First-principles data

Compound; Space group; Case; Functional; Workfunction [eV]
Au-Al compound AuAl; #129; (001) surface, 21.0 Å thick; r²SCAN; 4.17
Sr-Ca-Ga compound SrCaGa2; -; (010)-cut slab, approximately 8 Å thick, indexed in the unit cell of the ordered structure; PBEsol; 2.80
Ba-In-Ga compound BaIn2Ga; #38; (010) surface, 10.1 Å thick; HSE06; 3.49
Se2Te; -; Ga_Te center in a sheet, sublattice concentration 1/16; r²SCAN+D3(BJ)-ATM; 5.71
tantalum niobium germanide (TaNb4Ge3); #140; (100) surface, 10.1 Å thick; r²SCAN; 4.29
Ti-Ir-Pt compound Ti3Ir2Pt; -; (101)-cut slab, approximately 11 Å in thickness, {301}-oriented with respect to the parent tetragonal axes; PBEsol; 4.27
Fe-Co-Pd compound Fe4Co3Pd; #141; (110) surface, 6.1 Å thick; PBEsol; 4.95
anticotunnite magnesium silicide; -; (001) surface, 16.0 Å thick; HISS; 3.70